DFT results

| formula | space group | system | method | remark | substitutional energy [eV] |
|---|---|---|---|---|---|
| ordered W0.5Mo0.5Pt | #25 | Cr_Mo, sublattice concentration 1/8 | r2SCAN | - | 0.7 |
| chalcopyrite CdSiAs2 | I-42d | Zn substituting for Cd, 1 in 8 | MACE-MPA-0 (machine-learned potential) | - | -0.2 |
| TiSn2NbS8 | P3m1 | In substituting for Sn (site 2 of 2), 1 in 6 | MACE-MPA-0 (machine-learned potential) | doubtful: it includes the strain energy of another functional's geometry | 0.5 |
| Li2ZnSnS4 | #82 | Ga_Sn, sublattice concentration 1/4 | SevenNet-0 (machine-learned potential) | - | -0.2 |
| L12 Au3Cu | - | Pt_Cu, sublattice concentration 1/8 | PBEsol | - | 0.4 |
| chalcopyrite MgSiAs2 | I-42d | Ge substituting for As, 1 in 16 | r2SCAN | - | 1.7 |
| Na3Bi | #225 | Te_Bi, sublattice concentration 1/8 | PBE+D3(BJ) | doubtful: it includes the strain energy of another functional's geometry | -0.7 |
| SnC | #186 | N_C (site 2 of 3), sublattice concentration 1/24 | MACE-MPA-0 (machine-learned potential) | - | -1.1 |
| Ge2Sc2SeTe4 | #8 | Pb_Sc (next to 2 Se and 4 Te), sublattice concentration 1/8 | r²SCAN+rVV10 | doubtful: it includes the strain energy of another functional's geometry | 2.8 |
| GeSb2Te4 | R-3m | Ga substituting for Ge, 1 in 4 | PBE | doubtful: it includes the strain energy of another functional's geometry | -0.3 |
| ordered MoS1.5Se0.25Te0.25 | #6 | Bi_S (site 5 of 6), sublattice concentration 1/12 | PET-OMat-S+D3(BJ) (machine-learned potential) | - | 1.9 |
| Sn3CuO4 | P4mm | In substituting for Cu, 1 in 4 | LDA | doubtful: it includes the strain energy of another functional's geometry | -1.3 |